Relaxed structures from a DFT study of these cases:
- the reaction LaCl3* + CO(g) → LaCl3(CO)* at a top La atom (originally bonded to 6 O) on bare hexagonal La2O3(0001)
- the reaction LaCl3(CO)* + 3 H* (on O) → La vacancy holding 3 H + LaCl3(CO)(g) at a top La atom (originally bonded to 6 O) on bare hexagonal La2O3(0001)
- the reaction La* + 3 HCl(g) + CO(g) → La vacancy holding 3 H + LaCl3(CO)(g) at a top La atom (originally bonded to 6 O) on bare hexagonal La2O3(0001)
- the etch reaction 1/2 La2O3(s) + 3 HCl(g) + CO(g) → LaCl3(CO)(g) + 1.5 H2O(g) of bulk La2O3 (P-3m1)
- a top La atom (originally bonded to 6 O) carrying 3 Cl (the surface has 3 H on its O atoms) on bare hexagonal La2O3(0001)
- a top La atom (originally bonded to 6 O) carrying 3 Cl and 1 CO (the surface has 3 H on its O atoms) on bare hexagonal La2O3(0001)

They can include metastable forms and reference structures, such as a clean host or a free molecule. Learned potentials proposed many of the starting structures, and made any amorphous part.

A slab (CCl3H3La36O55), relaxed in r2SCAN+rVV10 with the first 45 atoms held:
98
Lattice="11.7859 0 0 -5.893 10.2069 0 0 0 30" pbc="T T F"
O 1.963 1.134 6
O 5.891 1.134 6
O 9.82 1.134 6
O -0.001 4.536 6
O 3.927 4.536 6
O 7.856 4.536 6
O -1.966 7.938 6
O 1.963 7.938 6
O 5.891 7.938 6
La -0.001 2.267 6.603
La 3.928 2.267 6.603
La 7.856 2.267 6.603
La -1.965 5.67 6.603
La 1.963 5.67 6.603
La 5.892 5.67 6.603
La -3.93 9.072 6.603
La -0.001 9.072 6.603
La 3.928 9.072 6.603
O 3.926 0 8.106
O 7.855 0 8.106
O 11.784 0 8.106
O 1.962 3.402 8.106
O 5.891 3.402 8.106
O 9.819 3.402 8.106
O -0.002 6.805 8.106
O 3.926 6.805 8.106
O 7.855 6.805 8.106
La 1.96 1.131 9.585
La 5.888 1.131 9.585
La 9.817 1.131 9.585
La -0.005 4.533 9.585
La 3.924 4.533 9.585
La 7.853 4.533 9.585
La -1.969 7.936 9.585
La 1.96 7.936 9.585
La 5.888 7.936 9.585
O -0.004 2.265 10.241
O 3.924 2.265 10.241
O 7.853 2.265 10.241
O -1.968 5.668 10.241
O 1.96 5.668 10.241
O 5.889 5.668 10.241
O -3.933 9.07 10.241
O -0.004 9.07 10.241
O 3.924 9.07 10.241
O 1.93 1.114 11.99
O 5.898 1.116 12.008
O 0.027 4.531 11.98
O 3.926 4.504 11.983
O -1.933 7.98 11.986
O 1.934 7.962 12.041
O 9.804 1.126 12.111
O 5.904 7.943 12.133
O 7.827 4.521 12.212
La -1.927 5.688 12.641
La 3.882 2.243 12.694
La 7.832 2.243 12.707
La 0.012 2.279 12.688
La 2.004 5.678 12.69
La 5.794 5.672 12.732
La -3.903 9.09 12.697
La -0.017 9.095 12.675
La 3.889 9.003 12.789
O 3.912 6.625 13.942
O 7.848 0.136 13.981
O -0.084 6.593 14.045
O -1.711 3.562 14.23
O -3.558 7.004 14.241
O 0.179 0.14 14.259
O 3.848 0.115 14.344
O 5.387 3.043 14.339
O 2 3.369 14.302
H 0.303 7.281 14.642
H 1.618 9.655 14.612
O 0.429 8.804 15.429
La 8.117 4.68 15.525
O 6.053 5.618 15.456
La 5.926 7.944 15.614
La 9.861 1.194 15.719
O 7.856 2.413 15.652
La 3.923 4.668 15.653
O 3.853 9.056 15.684
La 1.903 1.078 15.772
La 5.873 1.202 15.765
La 0.038 4.482 15.774
La -2.009 8.039 15.811
O 1.895 5.776 16.248
O -1.853 5.766 16.425
O -4.045 9.045 16.353
O -0.01 2.235 16.455
O 3.908 2.471 16.8
La 2.162 7.978 16.777
H 3.91 2.194 17.725
Cl 8.112 0.449 17.998
Cl 4.549 6.709 17.954
Cl -1.316 9.88 17.99
C 1.074 8.092 19.583
O 0.79 8.355 20.637

A slab (CCl3H3La36O55), relaxed in r2SCAN+rVV10 with the first 45 atoms held:
98
Lattice="11.7859 0 0 -5.893 10.2069 0 0 0 30" pbc="T T F"
O 1.963 1.134 6
O 5.891 1.134 6
O 9.82 1.134 6
O -0.001 4.536 6
O 3.927 4.536 6
O 7.856 4.536 6
O -1.966 7.938 6
O 1.963 7.938 6
O 5.891 7.938 6
La -0.001 2.267 6.603
La 3.928 2.267 6.603
La 7.856 2.267 6.603
La -1.965 5.67 6.603
La 1.963 5.67 6.603
La 5.892 5.67 6.603
La -3.93 9.072 6.603
La -0.001 9.072 6.603
La 3.928 9.072 6.603
O 3.926 0 8.106
O 7.855 0 8.106
O 11.784 0 8.106
O 1.962 3.402 8.106
O 5.891 3.402 8.106
O 9.819 3.402 8.106
O -0.002 6.805 8.106
O 3.926 6.805 8.106
O 7.855 6.805 8.106
La 1.96 1.131 9.585
La 5.888 1.131 9.585
La 9.817 1.131 9.585
La -0.005 4.533 9.585
La 3.924 4.533 9.585
La 7.853 4.533 9.585
La -1.969 7.936 9.585
La 1.96 7.936 9.585
La 5.888 7.936 9.585
O -0.004 2.265 10.241
O 3.924 2.265 10.241
O 7.853 2.265 10.241
O -1.968 5.668 10.241
O 1.96 5.668 10.241
O 5.889 5.668 10.241
O -3.933 9.07 10.241
O -0.004 9.07 10.241
O 3.924 9.07 10.241
O 1.942 1.145 11.963
O 5.889 1.099 11.973
O 9.853 1.101 12.041
O -0.034 4.499 12.011
O -1.875 7.952 12.024
O 3.929 4.541 12.057
O 1.95 7.945 12.097
O 7.825 4.577 12.21
O 5.812 7.945 12.265
La 0.011 2.247 12.712
La 3.909 2.219 12.695
La 7.851 2.215 12.659
La 1.927 5.619 12.714
La -1.943 5.705 12.682
La 5.835 5.674 12.679
La -3.874 9.115 12.722
La 0.032 9.132 12.739
La 3.824 9.131 12.846
O 7.869 0.328 14.05
O 0.31 0.112 14.244
O 3.783 0.206 14.265
O 5.661 2.972 14.292
O -1.88 3.343 14.258
O 2.103 3.295 14.337
O -0.042 6.312 14.277
O -3.569 7.136 14.257
O 3.181 6.418 14.558
H 0.099 7.229 14.673
O 5.923 5.699 15.079
O 0.149 8.671 15.29
La 7.882 4.452 15.378
La 6.024 0.997 15.637
La 3.981 4.472 15.617
La 6.055 7.981 15.641
O 3.983 9.008 15.552
La 1.903 1.111 15.753
La 9.721 1.141 15.793
La -2.066 7.855 15.947
La -0.211 4.425 16.008
O 7.809 2.379 16.164
O -2.199 5.522 16.305
La 2.165 7.717 16.286
O -0.096 2.201 16.469
O -3.93 9.095 16.534
O 4.046 2.139 16.822
O 1.996 5.15 16.915
H 4.074 2.185 17.785
Cl 4.828 6.44 17.799
H 1.977 5.256 17.873
Cl 1.918 10.153 17.855
Cl -0.218 6.967 18.057
C 2.456 7.535 19.253
O 2.508 7.594 20.378

A slab (CCl3H3La36O55), relaxed in r2SCAN+rVV10 with the first 45 atoms held:
98
Lattice="11.7859 0 0 -5.893 10.2069 0 0 0 30" pbc="T T F"
O 1.963 1.134 6
O 5.891 1.134 6
O 9.82 1.134 6
O -0.001 4.536 6
O 3.927 4.536 6
O 7.856 4.536 6
O -1.966 7.938 6
O 1.963 7.938 6
O 5.891 7.938 6
La -0.001 2.267 6.603
La 3.928 2.267 6.603
La 7.856 2.267 6.603
La -1.965 5.67 6.603
La 1.963 5.67 6.603
La 5.892 5.67 6.603
La -3.93 9.072 6.603
La -0.001 9.072 6.603
La 3.928 9.072 6.603
O 3.926 0 8.106
O 7.855 0 8.106
O 11.784 0 8.106
O 1.962 3.402 8.106
O 5.891 3.402 8.106
O 9.819 3.402 8.106
O -0.002 6.805 8.106
O 3.926 6.805 8.106
O 7.855 6.805 8.106
La 1.96 1.131 9.585
La 5.888 1.131 9.585
La 9.817 1.131 9.585
La -0.005 4.533 9.585
La 3.924 4.533 9.585
La 7.853 4.533 9.585
La -1.969 7.936 9.585
La 1.96 7.936 9.585
La 5.888 7.936 9.585
O -0.004 2.265 10.241
O 3.924 2.265 10.241
O 7.853 2.265 10.241
O -1.968 5.668 10.241
O 1.96 5.668 10.241
O 5.889 5.668 10.241
O -3.933 9.07 10.241
O -0.004 9.07 10.241
O 3.924 9.07 10.241
O 1.96 1.124 11.953
O 5.88 1.079 11.975
O 9.825 1.079 11.975
O -0.004 4.596 12.117
O 3.925 4.597 12.117
O 7.853 4.575 12.103
O -1.887 7.943 12.096
O 5.807 7.944 12.096
O 1.96 7.889 12.383
La 0.005 2.234 12.682
La 3.915 2.234 12.682
La 7.853 2.244 12.676
La -2.009 5.692 12.675
La 5.93 5.693 12.676
La -3.933 9.096 12.71
La 1.96 5.536 12.823
La -0.027 9.171 12.815
La 3.945 9.17 12.814
O 0.057 0.131 14.089
O 3.862 0.131 14.088
O 1.961 3.226 14.12
O 5.913 3.068 14.194
O 9.797 3.068 14.193
O -3.935 7.054 14.203
O 7.854 0.624 14.364
O -1.559 5.799 14.99
O 5.474 5.8 14.989
O 1.959 5.801 15.363
O 0.034 8.797 15.403
O 3.885 8.797 15.403
La 7.851 4.612 15.453
La 1.96 1.109 15.604
La 5.839 1.158 15.673
La 9.868 1.158 15.672
La -0.086 4.336 15.874
La 4.003 4.337 15.875
La -2.117 7.868 15.872
La 6.036 7.869 15.87
La 1.96 7.907 16.314
O 0.069 2.136 16.386
O 3.851 2.135 16.385
O -3.932 9.174 16.384
O 6.31 3.468 16.877
O 9.392 3.465 16.875
O 7.85 6.371 17.028
Cl 7.853 0.471 17.757
H 6.43 3.401 17.829
H 9.27 3.395 17.826
Cl -0.348 6.471 17.905
Cl 4.266 6.472 17.906
H 7.849 6.23 17.979
C 1.959 7.977 19.307
O 1.958 7.98 20.433

A slab (CCl3H3La36O55), relaxed in r2SCAN+rVV10 with the first 45 atoms held:
98
Lattice="11.7859 0 0 -5.893 10.2069 0 0 0 30" pbc="T T F"
O 1.963 1.134 6
O 5.891 1.134 6
O 9.82 1.134 6
O -0.001 4.536 6
O 3.927 4.536 6
O 7.856 4.536 6
O -1.966 7.938 6
O 1.963 7.938 6
O 5.891 7.938 6
La -0.001 2.267 6.603
La 3.928 2.267 6.603
La 7.856 2.267 6.603
La -1.965 5.67 6.603
La 1.963 5.67 6.603
La 5.892 5.67 6.603
La -3.93 9.072 6.603
La -0.001 9.072 6.603
La 3.928 9.072 6.603
O 3.926 0 8.106
O 7.855 0 8.106
O 11.784 0 8.106
O 1.962 3.402 8.106
O 5.891 3.402 8.106
O 9.819 3.402 8.106
O -0.002 6.805 8.106
O 3.926 6.805 8.106
O 7.855 6.805 8.106
La 1.96 1.131 9.585
La 5.888 1.131 9.585
La 9.817 1.131 9.585
La -0.005 4.533 9.585
La 3.924 4.533 9.585
La 7.853 4.533 9.585
La -1.969 7.936 9.585
La 1.96 7.936 9.585
La 5.888 7.936 9.585
O -0.004 2.265 10.241
O 3.924 2.265 10.241
O 7.853 2.265 10.241
O -1.968 5.668 10.241
O 1.96 5.668 10.241
O 5.889 5.668 10.241
O -3.933 9.07 10.241
O -0.004 9.07 10.241
O 3.924 9.07 10.241
O 5.869 1.147 11.946
O 1.978 1.121 11.966
O 9.818 1.069 11.982
O -1.96 7.985 12.004
O 2.011 7.898 12.11
O 5.836 7.935 12.072
O 7.892 4.531 12.171
O -0.03 4.569 12.265
O 3.913 4.614 12.254
La 0.012 2.171 12.694
La 3.924 2.209 12.699
La 7.84 2.175 12.7
La 5.976 5.701 12.681
La -2.009 5.807 12.728
La -3.936 9.086 12.74
La 3.931 9.113 12.741
La 1.907 5.675 12.767
La -0.002 9.123 12.754
O -3.912 7.037 14.103
O 0.081 0.128 14.152
O 4.018 0.146 14.215
O 7.647 0.242 14.306
O 9.734 2.83 14.307
O 5.959 3.017 14.316
O 1.954 3.059 14.254
O -0.017 7.533 14.512
O -1.911 5.424 15.125
O 5.65 5.669 15.05
O 3.867 8.543 15.144
O 2.039 5.666 15.259
La 7.805 4.491 15.462
La 9.879 0.951 15.629
La -0.004 4.246 15.59
La 5.83 1.102 15.74
La 3.894 4.33 15.685
La 1.988 1.081 15.772
La -2.048 7.686 15.894
La 6.037 7.789 15.873
La 1.831 7.833 16.085
O -3.895 9.081 16.298
O -0.039 2.145 16.406
O 3.932 2.225 16.496
O 7.785 2.465 16.708
O -0.252 9.135 16.942
O 7.797 6.265 17.056
H 7.963 2.147 17.603
Cl -0.397 5.986 17.814
Cl 4.155 6.375 17.764
H -0.173 9.146 17.902
H 7.823 6.22 18.016
Cl 2.854 10.061 18.007
C 1.712 7.591 19.112
O 1.766 7.49 20.234
